Calculated properties

With DFT-PBEsol, we obtain for Si-site Ni at the commensurate tetragonal MoSi₂(110)/TiN(111) heterointerface, Ti-terminated on the TiN side (solute coverage 1 atom per 0.71 nm², 4:9 coincidence cell, 0.1° rotation, TiN strained 0.9% and 0.6%) (remark: not checked against measurements; an idealized interface, with no sites tried inside the TiN) a segregation energy from a substitutional site in bulk MoSi2 (negative if bound) (most stable site) of -0.71 eV.